As on the Ga site adjacent to As on the Ga site in zinc-blende GaAs (charge +2, atom: As with 4 As at 2.47 to 2.51 Å, part of the defect) was studied in r²SCAN ΔSCF (remark: such values missed their lab check; one k-point can split like atoms by about 0.3 eV), where its initial-state contribution to the As 3d core-level shift relative to the perfect crystal equals 1.89 eV.